DFT results

According to DFT (r2SCAN), Ca2Pt4AlSi3 (No. 115) has an elongation of the equilibrium shape of 1.04, a flatness of the equilibrium shape of 1, a share of the equilibrium shape on its main form of face of 43 %, a mean surface energy of the equilibrium shape of 1.157 J/m², a formation energy of a 5 nm particle of -0.894 eV per atom and a sphericity of the equilibrium shape of 0.95.
At the r2SCAN+rVV10 level, Sn2Te2Se (No. 166) shows an elongation of the equilibrium shape of 1, a flatness of the equilibrium shape of 2.33, a share of the equilibrium shape on its main form of face of 45 %, a mean surface energy of the equilibrium shape of 0.31 J/m², a formation energy of a 5 nm particle of -0.213 eV per atom and a sphericity of the equilibrium shape of 0.83.
At the DFT (r2SCAN) level, Ga2SiTe (No. 122) shows an elongation of the equilibrium shape of 1.08, a flatness of the equilibrium shape of 1, a share of the equilibrium shape on its main form of face of 32 %, a mean surface energy of the equilibrium shape of 0.725 J/m², a formation energy of a 5 nm particle of -0.052 eV per atom and a sphericity of the equilibrium shape of 0.97.
According to DFT (r2SCAN), Pd2AgAu (No. 160) has an elongation of the equilibrium shape of 1, a flatness of the equilibrium shape of 1.2, a share of the equilibrium shape on its main form of face of 44 %, a mean surface energy of the equilibrium shape of 1.195 J/m², a formation energy of a 5 nm particle of 0.109 eV per atom and a sphericity of the equilibrium shape of 0.91.
At the r2SCAN+rVV10 level, KSc4S6 (No. 63) shows an elongation of the equilibrium shape of 1.08, a flatness of the equilibrium shape of 1.053, a share of the equilibrium shape on its main form of face of 43 %, a mean surface energy of the equilibrium shape of 0.69 J/m², a formation energy of a 5 nm particle of -1.991 eV per atom and a sphericity of the equilibrium shape of 0.88.
According to DFT (r2SCAN), CaZr3O (Cmcm) has an elongation of the equilibrium shape of 1.08, a flatness of the equilibrium shape of 1.14, a share of the equilibrium shape on its main form of face of 24 %, a mean surface energy of the equilibrium shape of 1.29 J/m², a formation energy of a 5 nm particle of -0.741 eV per atom and a sphericity of the equilibrium shape of 0.93.
At the DFT (r2SCAN) level, FeGaAl (Pmmm) shows an elongation of the equilibrium shape of 1.01, a flatness of the equilibrium shape of 1.01, a mean surface energy of the equilibrium shape of 1.59 J/m², a formation energy of a 5 nm particle of 0.023 eV per atom and a sphericity of the equilibrium shape of 0.94.
According to r2SCAN+rVV10, K2GeTe4 (No. 14) has an elongation of the equilibrium shape of 1.4, a flatness of the equilibrium shape of 1.583, a share of the equilibrium shape on its main form of face of 37 %, a mean surface energy of the equilibrium shape of 0.24 J/m², a formation energy of a 5 nm particle of -0.578 eV per atom and a sphericity of the equilibrium shape of 0.86.
According to r2SCAN+rVV10, NaSc3Se4 (No. 194) has an elongation of the equilibrium shape of 1, a flatness of the equilibrium shape of 1.26, a mean surface energy of the equilibrium shape of 0.828 J/m², a formation energy of a 5 nm particle of -1.692 eV per atom and a sphericity of the equilibrium shape of 0.95.
At the DFT (r2SCAN) level, D019 Fe3Ga shows an elongation of the equilibrium shape of 1.113, a flatness of the equilibrium shape of 1, a share of the equilibrium shape on its main form of face of 34 %, a mean surface energy of the equilibrium shape of 1.89 J/m², a formation energy of a 5 nm particle of 0.095 eV per atom and a sphericity of the equilibrium shape of 0.95.
At the DFT (r2SCAN) level, Ta5W2 (No. 166) shows an elongation of the equilibrium shape of 1, a flatness of the equilibrium shape of 1, a mean surface energy of the equilibrium shape of 2.935 J/m², a formation energy of a 5 nm particle of 0.335 eV per atom and a sphericity of the equilibrium shape of 0.95.
According to r2SCAN+rVV10, Ca2MgCu2 (No. 15) has an elongation of the equilibrium shape of 1.01, a flatness of the equilibrium shape of 1.03, a share of the equilibrium shape on its main form of face of 15 %, a mean surface energy of the equilibrium shape of 0.879 J/m², a formation energy of a 5 nm particle of 0.076 eV per atom and a sphericity of the equilibrium shape of 0.96.
At the DFT (r2SCAN) level, HfNbAlC (No. 164) shows an elongation of the equilibrium shape of 1.14, a flatness of the equilibrium shape of 1, a share of the equilibrium shape on its main form of face of 41 %, a mean surface energy of the equilibrium shape of 2.20 J/m², a formation energy of a 5 nm particle of -0.398 eV per atom and a sphericity of the equilibrium shape of 0.93.
According to DFT (r2SCAN), BaCeO3 (No. 62) has an elongation of the equilibrium shape of 1.01, a flatness of the equilibrium shape of 1.02, a share of the equilibrium shape on its main form of face of 43 %, a mean surface energy of the equilibrium shape of 0.868 J/m², a formation energy of a 5 nm particle of -3.308 eV per atom and a sphericity of the equilibrium shape of 0.93.
According to DFT (r2SCAN), SrEuMnO4 (No. 107) has an elongation of the equilibrium shape of 1, a flatness of the equilibrium shape of 1.13, a share of the equilibrium shape on its main form of face of 39 %, a mean surface energy of the equilibrium shape of 0.989 J/m², a formation energy of a 5 nm particle of -2.748 eV per atom and a sphericity of the equilibrium shape of 0.86.
According to r2SCAN+rVV10, Y6SbSe4 (No. 63) has an elongation of the equilibrium shape of 1.17, a flatness of the equilibrium shape of 1, a share of the equilibrium shape on its main form of face of 49 %, a mean surface energy of the equilibrium shape of 0.92 J/m², a formation energy of a 5 nm particle of -1.559 eV per atom and a sphericity of the equilibrium shape of 0.89.
According to DFT (r2SCAN), GdMnO3 (No. 62) has an elongation of the equilibrium shape of 1.04, a flatness of the equilibrium shape of 1.096, a mean surface energy of the equilibrium shape of 1.23 J/m², a formation energy of a 5 nm particle of -2.859 eV per atom and a sphericity of the equilibrium shape of 0.92.
At the DFT (r2SCAN) level, Zr6Ga2C (No. 14) shows an elongation of the equilibrium shape of 1.03, a flatness of the equilibrium shape of 1.019, a share of the equilibrium shape on its main form of face of 32 %, a mean surface energy of the equilibrium shape of 1.71 J/m², a formation energy of a 5 nm particle of -0.245 eV per atom and a sphericity of the equilibrium shape of 0.95.
According to DFT (r2SCAN), beta-ZrSi (Cmcm) has an elongation of the equilibrium shape of 1.22, a flatness of the equilibrium shape of 1.011, a share of the equilibrium shape on its main form of face of 72 %, a mean surface energy of the equilibrium shape of 1.73 J/m², a formation energy of a 5 nm particle of -0.724 eV per atom and a sphericity of the equilibrium shape of 0.89.
At the DFT (r2SCAN) level, Ti5Ga2C3 (No. 166) shows an elongation of the equilibrium shape of 1.13, a flatness of the equilibrium shape of 1, a share of the equilibrium shape on its main form of face of 42 %, a mean surface energy of the equilibrium shape of 2.173 J/m², a formation energy of a 5 nm particle of -0.664 eV per atom and a sphericity of the equilibrium shape of 0.91.
According to DFT (r2SCAN), MnCo10B3 (No. 225) has an elongation of the equilibrium shape of 1, a flatness of the equilibrium shape of 1, a mean surface energy of the equilibrium shape of 2.489 J/m², a formation energy of a 5 nm particle of 0.106 eV per atom and a sphericity of the equilibrium shape of 0.98.
According to DFT (r2SCAN), Sc3Co2Si3 (No. 63) has an elongation of the equilibrium shape of 1.17, a flatness of the equilibrium shape of 1.17, a share of the equilibrium shape on its main form of face of 21 %, a mean surface energy of the equilibrium shape of 1.722 J/m², a formation energy of a 5 nm particle of -0.588 eV per atom and a sphericity of the equilibrium shape of 0.94.
According to DFT (r2SCAN), Ta2VO6 (P42/mnm) has an elongation of the equilibrium shape of 1.29, a flatness of the equilibrium shape of 1, a share of the equilibrium shape on its main form of face of 49 %, a mean surface energy of the equilibrium shape of 1.35 J/m², a formation energy of a 5 nm particle of -2.845 eV per atom and a sphericity of the equilibrium shape of 0.91.
According to r2SCAN+rVV10, CaNb3O6 (Immm) has an elongation of the equilibrium shape of 1.402, a flatness of the equilibrium shape of 1.39, a share of the equilibrium shape on its main form of face of 66 %, a mean surface energy of the equilibrium shape of 1.11 J/m², a formation energy of a 5 nm particle of -2.813 eV per atom and a sphericity of the equilibrium shape of 0.84.
At the DFT (r2SCAN) level, Sc6Mg3O (No. 166) shows an elongation of the equilibrium shape of 1.03, a flatness of the equilibrium shape of 1, a share of the equilibrium shape on its main form of face of 44 %, a mean surface energy of the equilibrium shape of 1.007 J/m², a formation energy of a 5 nm particle of -0.425 eV per atom and a sphericity of the equilibrium shape of 0.94.
At the r2SCAN+rVV10 level, Cu4TeS3 (No. 31) (remark: with most of the surface rearranged) shows an elongation of the equilibrium shape of 1, a flatness of the equilibrium shape of 1.003, a share of the equilibrium shape on its main form of face of 22 %, a mean surface energy of the equilibrium shape of 0.58 J/m², a formation energy of a 5 nm particle of -0.116 eV per atom and a sphericity of the equilibrium shape of 0.96.
At the DFT (r2SCAN) level, FeIr5 (No. 65) shows an elongation of the equilibrium shape of 1.01, a flatness of the equilibrium shape of 1.009, a mean surface energy of the equilibrium shape of 2.58 J/m², a formation energy of a 5 nm particle of 0.229 eV per atom and a sphericity of the equilibrium shape of 0.92.
According to DFT (r2SCAN), SmCuSn (P63mc) has an elongation of the equilibrium shape of 1, a flatness of the equilibrium shape of 1.19, a mean surface energy of the equilibrium shape of 1.21 J/m², a formation energy of a 5 nm particle of -0.461 eV per atom and a sphericity of the equilibrium shape of 0.94.
According to r2SCAN+rVV10, Na2InBi2 (No. 12) has an elongation of the equilibrium shape of 1.01, a flatness of the equilibrium shape of 1.83, a share of the equilibrium shape on its main form of face of 37 %, a mean surface energy of the equilibrium shape of 0.36 J/m², a formation energy of a 5 nm particle of -0.221 eV per atom and a sphericity of the equilibrium shape of 0.88.
According to DFT (r2SCAN), Sc5Ni4Ge6 (Immm) has an elongation of the equilibrium shape of 1.2, a flatness of the equilibrium shape of 1.02, a share of the equilibrium shape on its main form of face of 28 %, a mean surface energy of the equilibrium shape of 1.465 J/m², a formation energy of a 5 nm particle of -0.606 eV per atom and a sphericity of the equilibrium shape of 0.95.
According to DFT (r2SCAN), MnNi5 (Cmmm) has an elongation of the equilibrium shape of 1.016, a flatness of the equilibrium shape of 1.01, a mean surface energy of the equilibrium shape of 2.28 J/m², a formation energy of a 5 nm particle of 0.072 eV per atom and a sphericity of the equilibrium shape of 0.94.
According to DFT (r2SCAN), CrGe2 (No. 180) has an elongation of the equilibrium shape of 1.01, a flatness of the equilibrium shape of 1, a mean surface energy of the equilibrium shape of 0.748 J/m², a formation energy of a 5 nm particle of 0.271 eV per atom and a sphericity of the equilibrium shape of 0.96.